First-principles data

Within HSE06, Pt substituting for Co in TiCoNiZn (F-43m) (1 in 8) is found to have a density of states N(E) averaged over approximately EF ± 0.4 eV of 0.576 states/eV per atom.
A neutral Mo-site vacancy (VMo) (site 3 of 4) in TaMo3 (P4/mmm) (cell size N_atoms = 32) was studied in PBEsol, where its density of states N(E) averaged over approximately EF ± 0.4 eV equals 0.682 states/eV per atom.
Within HSE03, a neutral Cr-on-N antisite in Cr3N (P312) (24-atom cell) is found to have a density of states N(E) averaged over approximately EF ± 0.4 eV of 0.668 states/eV per atom.
Pt5SnSb (P4/mmm) was studied in rev-vdW-DF2, where its density of states N(E) averaged over approximately EF ± 0.4 eV equals 0.403 states/eV per atom.
C substituting for N (site 4 of 4) in Zr3Ti4N7 (R-3m) (14.3% C) was studied in PBEsol, where its density of states N(E) averaged over approximately EF ± 0.4 eV equals 0.357 states/eV per atom.
Within PBEsol, CaAgTl2Al (F222) is found to have a density of states N(E) averaged over approximately EF ± 0.4 eV of 0.354 states/eV per atom.
Within r2SCAN, a neutral Ge-site vacancy (VGe) (site 4 of 7) in Sn5Si2Ge7 (R3m) (cell size N_atoms = 42) is found to have a density of states N(E) averaged over approximately EF ± 0.4 eV of 0.181 states/eV per atom.
Within r2SCAN, a neutral Tc-site vacancy (VTc) (6-fold site) in Tc2P3 (C2/m) (cell size N_atoms = 30) is found to have a density of states N(E) averaged over approximately EF ± 0.4 eV of 0.326 states/eV per atom.
Within r2SCAN+SOC, neutral H in an interstitial position (H(i)) in Sc4BiSb2 (I-42d) (cell size N_atoms = 28) is found to have a density of states N(E) averaged over approximately EF ± 0.4 eV of 0.879 states/eV per atom.
Within r2SCAN, a neutral Al-on-Ta antisite defect (AlTa) (next to 3 Al, 3 Fe, 9 Mn and 1 Ta) in Ta3Mn7FeAl (P3m1) (cell size N_atoms = 36) is found to have a density of states N(E) averaged over approximately EF ± 0.4 eV of 0.902 states/eV per atom, a spin polarisation in the vicinity of the Fermi level of 20.66 % and a largest atomic spin magnetic moment of 2.299 μB.
Si incorporated on the C sublattice (SiC) (site 1 of 2) in Nb4AlC3 MAX phase (doped with 16.7% silicon) was studied in MS-PBEl, where its density of states N(E) averaged over approximately EF ± 0.4 eV equals 0.463 states/eV per atom.
Within rVV10, S substituting for Se (site 2 of 4) in Mo3VSe8 (Pmm2) (6.25% S) is found to have a density of states N(E) averaged over approximately EF ± 0.4 eV of 0.383 states/eV per atom.
Within optPBE-vdW, W3Mo3Ru7 (R3m) is found to have a density of states N(E) averaged over approximately EF ± 0.4 eV of 1.030 states/eV per atom.
A neutral Y-site vacancy (VY) (next to 3 Se and 3 Te) in Y8PTe4Se3 (R-3m) (cell size N_atoms = 32) was studied in optPBE-vdW, where its density of states N(E) averaged over approximately EF ± 0.4 eV equals 0.422 states/eV per atom.
Au3Sn3BiSb2 (P1) was studied in SCAN, where its density of states N(E) averaged over approximately EF ± 0.4 eV equals 0.419 states/eV per atom.
A neutral Mg-on-Cu antisite (site 1 of 2) in MgCu6Al (P-6m2) (24-atom cell) was studied in HSE06, where its density of states N(E) averaged over approximately EF ± 0.4 eV equals 0.249 states/eV per atom.
A neutral Fe-site vacancy (VFe) in FeMnAl2 (P4/mmm) (cell size N_atoms = 32) was studied in PBEsol, where its density of states N(E) averaged over approximately EF ± 0.4 eV equals 0.844 states/eV per atom, its spin polarisation in the vicinity of the Fermi level equals -46.92 %, its total spin magnetic moment of the cell equals 19.47 μB and its largest atomic spin magnetic moment equals 2.226 μB.
AgNi3PdSn (R3m) was studied in r2SCAN, where its density of states N(E) averaged over approximately EF ± 0.4 eV equals 1.021 states/eV per atom.
Within PBEsol, Hf6Zn7 (R-3m) is found to have a density of states N(E) averaged over approximately EF ± 0.4 eV of 0.835 states/eV per atom, an isotropic shear modulus μ (Hill approximation) of 60.11 GPa, a polycrystalline Young's modulus (Hill) of 154.7 GPa, a C11 of 208.4 GPa, a C12 of 86.22 GPa and a C13 of 74.84 GPa.
Within PBEsol, Ta substituting for Hf in HfMoCr4 (F-43m) (1 in 4) is found to have a density of states N(E) averaged over approximately EF ± 0.4 eV of 1.150 states/eV per atom.
Pt4PdS8 (R-3m) was studied in LDA, where its density of states N(E) averaged over approximately EF ± 0.4 eV equals 0.183 states/eV per atom.
La3PSe2 (C2/m) was studied in r2SCAN, where its density of states N(E) averaged over approximately EF ± 0.4 eV equals 0.451 states/eV per atom.
A neutral Ca-site vacancy (VCa) (12-fold site) in Ca3Cu2Mn2As4 (P-3m1) (cell size N_atoms = 33) was studied in r2SCAN, where its density of states N(E) averaged over approximately EF ± 0.4 eV equals 0.186 states/eV per atom, its total spin magnetic moment of the cell equals 0.000 μB and its largest atomic spin magnetic moment equals 4.130 μB.
Ba3Cu4P4 (P-3m1) was studied in HSE06, where its density of states N(E) averaged over approximately EF ± 0.4 eV equals 0.328 states/eV per atom.